trigonal NbNi2P2 (P-3m1, #164); r²SCAN+rVV10; magnetization M: 0.00 μB per atom
monoclinic Ta2SiO7 (C2, #5); r²SCAN+rVV10; magnetization M: 0.00 μB per atom